Simulation summary

theta-aluminium oxide, nitrogen at the oxygen position paired with the aluminum vacancy, charge -2, spin 1, on the Al site with 4 O at a mean 1.77 Å and the O site with 3 Al at a mean 1.83 Å, about Cs symmetry, nucleus: Al with 5 O at 1.84 to 2.09 Å and 1 N at 1.93 Å, 1.93 Å from the atom with the most spin, mean of 2 alike | r2SCAN on HSE06 geometries | quadrupole coupling constant C_Q(²⁷Al) -4.25 MHz | Voronoi spin population of the atom 0.004 electrons
aluminium nitride, sulfur at the nitrogen position paired with the nitrogen vacancy, charge -1, spin 1/2, about C1 symmetry, nucleus: Al with 3 N at 1.94 to 1.97 Å, with the most spin | DD-PBE0 on HSE06 geometries | quadrupole coupling constant C_Q(²⁷Al) -5.30 MHz | Voronoi spin population of the atom 0.191 electrons